Computed values

Crystal & Space group & Method & Remark & net spin moment [μB per atom] \\
\hline
LiBe(SO4)F & C222_1 & HSE06 hybrid DFT & - & 0.00 \\
Ti3Fe9Si4 & Pm-3m & GGA-PBE & - & 0.25 \\
Cs2KMnO4 & Cmc2_1 & r²SCAN+U & the magnetic order is undecided & 0.00 \\
KZnSb & P6_3/mmc & optB86b-vdW & - & 0.00 \\
Cs2KIrO6 & Fm-3m & r2SCAN meta-GGA & - & 0.00 \\
Y2Au2Sn & P4_2/mnm & r2SCAN meta-GGA & - & 0.00 \\
SrSiOS2 & P2_12_12_1 & r2SCAN meta-GGA & - & 0.00 \\
MnCo4Al8 & I4/mmm & r2SCAN meta-GGA & - & 0.43 \\
ThAgIn & P6_3mc & GGA-PBE & - & 0.00 \\
Ca2Fe3NiAs4 & Ibam & r2SCAN meta-GGA & - & 0.00 \\
LuAgF4 & P3 & HSE06 hybrid DFT & - & 0.00 \\
MnFe & Pm-3m & r2SCAN meta-GGA & - & 0.00 \\
NaSrBi & F-43m & GGA-PBE & - & 0.00 \\
Fe3Ir2 & P4/m & r2SCAN meta-GGA & - & 2.29 \\
Bi2O3 & P-421c & r2SCAN meta-GGA & - & 0.00 \\
CsZn4SbP2 & R-3m & r2SCAN meta-GGA & - & 0.00 \\